DFT results

compound, system, theory, remark, result
V_O near the interface of m-HfO2 (001) over amorphous SiO2, "0.2 Å into the monoclinic HfO2 from interface 1, total charge +2, reaction: H in the O vacancy + H on a nearby anion → the vacancy + H2", HISS, "one path at one site in one model; the bonds that change differ from those named; may include a change elsewhere in the stack; more than one step, with one saddle converged; not checked against measurements", ETS − EIS 2.74 eV; backward barrier 4.32 eV
Si_2O≡Si dangling bond near the Si(001)/HfSiO4 interface, "0.6 Å into the Si from interface 2, the lower (001) face of Si against HfSiO4, total charge 0, reaction: Si• + H2 → Si-H + H", HSE06, "one path at one site in one model; the released atom ends up bonded, not free; this method missed its lab check", ETS − EIS 0.79 eV; backward barrier 1.18 eV; ΔE_rxn -0.39 eV
model 2 of the a-SiO2/a-InGaZnO4 interface with a nearby oxygen vacancy, "2.1 Å into the amorphous InGaZnO4 from interface 2, total charge +2, reaction: H in the O vacancy + H on a nearby anion → the vacancy + H2", r2SCAN, one path at one site in one model; not checked against measurements, ETS − EIS 0.91 eV; backward barrier 0.04 eV; ΔE_rxn 0.87 eV
missing O atom near the interface of amorphous HfO2 with amorphous InGaZnO4, "0.5 Å into the amorphous InGaZnO4 from interface 2, total charge +1, reaction: H in the O vacancy → the vacancy + H on a nearby anion", HISS, one path at one site in one model; not checked against measurements, ETS − EIS 1.68 eV
a regular Si-O bond near the interface of SiO2 on the polar faces of 4H-SiC, "0.1 Å into the amorphous SiO2 from interface 1, the Si face, (0001), of 4H-SiC against SiO2, total charge 0, reaction: Si-O + H2 → Si-H + H-O", r2SCAN, one path at one site in one model; the reactants have a lower arrangement; not checked against measurements, ETS − EIS 1.26 eV; ΔE_rxn 0.48 eV
missing O atom near the interface of amorphous Al2O3 with amorphous In3GaZn2O8, "0.4 Å into the amorphous Al2O3 from interface 2, total charge +2, reaction: H in the O vacancy + H on a nearby anion → the vacancy + H2", r2SCAN, one path at one site in one model; not checked against measurements, ETS − EIS 0.78 eV; backward barrier 0.29 eV; ΔE_rxn 0.49 eV
missing O atom near the interface of amorphous HfO2 with amorphous InGa3Zn2O8, "1.0 Å into the amorphous HfO2 from interface 1, total charge +1, reaction: H in the O vacancy → the vacancy + H on a nearby anion", HSE06, one path at one site in one model; not checked against measurements, ETS − EIS 2.48 eV
missing O atom near the interface of amorphous HfO2 with amorphous InGaZn4O7, "1.0 Å into the amorphous HfO2 from interface 1, total charge 0, reaction: the O vacancy + H2 → 2 H on its cations", HSE06, one path at one site in one model; not checked against measurements, ETS − EIS 0.15 eV; backward barrier 1.67 eV; ΔE_rxn -1.52 eV
Ge DB backed by three Ge atoms near the Ge(001)/GeO2 interface, "1.5 Å into the Ge from interface 2, total charge 0, reaction: Ge-H → bare Ge + H on a nearby anion", HISS, one path at one site in one model; not checked against measurements, ETS − EIS 0.87 eV; backward barrier 0.25 eV; ΔE_rxn 0.63 eV
oxygen vacancy near the interface of silicon (001) with Si4O5N2, "4.7 Å into the amorphous Si4O5N2 from interface 1, total charge 0, reaction: among the atoms of Si-Si + a free H atom, a step that forms Si-H", r2SCAN, "one path at one site in one model; a more direct path may be much lower; the start was held apart, and is no minimum; a doubtful saddle; no saddle lies above both ends; more than one step, with one saddle converged; not checked against measurements", ETS − EIS 0.00 eV
•Ga≡N3 defect near the Al2O3/Al0.25Ga0.75N(0001) interface, "0.9 Å into the Al0.25Ga0.75N from interface 1, the Ga face, (0001), of Al0.25Ga0.75N against Al2O3, total charge 0, reaction: Ga-H + H2O → Ga-OH + H2", r²SCAN+rVV10, one path at one site in one model; not checked against measurements, ETS − EIS 0.77 eV
N dangling bond (backed by two Si and one Ga) near the interface of Si3N4 on the polar faces of GaN, "1.1 Å into the amorphous Si3N4 from interface 1, the Ga face, (0001), of GaN against Si3N4, total charge 0, reaction: N-H + H′2 → N-H′ + HH′", HSE06, one path at one site in one model; not checked against measurements, ETS − EIS 2.94 eV; backward barrier 2.94 eV; ΔE_rxn 0.00 eV
Si DB backed by three Si atoms near the Si(001)/Si2N2O interface, "1.0 Å into the Si from interface 2, total charge -1, reaction: Si-H + H in a bond of the channel → bare Si + H2", r2SCAN, one path at one site in one model; the bonds that change differ from those named; the same calculation in HSE06 missed its lab check, ETS − EIS 1.95 eV
SiO2 on fully strained Si0.75Ge0.25(001) (a∥ = a_Si), "Si dangling bond (backed by two Si and one Ge, a model of the Pb1 centre) near the interface, 1.0 Å into the Si0.75Ge0.25 from interface 1, total charge 0, reaction: Si-H → bare Si + H in a nearby bond", RPBE, one path at one site in one model; the same calculation in HSE06 missed its lab check, ETS − EIS 2.42 eV; backward barrier 0.54 eV; ΔE_rxn 1.89 eV
SiO2/Si(001) interface (model 2), "Si dangling bond (backed by three Si, a centre of the Pb family) near the interface, 1.2 Å into the Si from interface 2, total charge 0, reaction: Si• + H2 → Si-H + H", HISS, "one path at one site in one model; the released atom ends up bonded, not free; the same calculation in HSE06 missed its lab check", ETS − EIS 0.63 eV; backward barrier 0.76 eV; ΔE_rxn -0.14 eV
missing O atom near the interface of amorphous Al2O3 with amorphous InGa3Zn2O8, "0.7 Å into the amorphous Al2O3 from interface 1, total charge +1, reaction: H in the O vacancy → the vacancy + H on a nearby anion", r2SCAN, one path at one site in one model; not checked against measurements, ETS − EIS 2.60 eV; backward barrier 0.17 eV; ΔE_rxn 2.43 eV